Calculated properties

## monoclinic Pb6S2SeTe3 (C2/m, no. 12), -0.75% equibiaxial strain in (001)
MN12-SX results
computed band gap: 1.22 eV

## orthorhombic Mn3NP (Cmcm, no. 63)
hybrid DFT (HSE06) results
near-Fermi-level density of states (DOS, window half-width ≈ 0.2 eV): 0.184 states/eV per atom
spin polarisation near the Fermi level: 93.07 %
largest local magnetic moment (spin contribution): 4.184 Bohr magnetons